Simulation summary

1. Hf3MoN2 (Cc): PET-OMat-S (machine-learned potential) bulk elastic modulus 202 GPa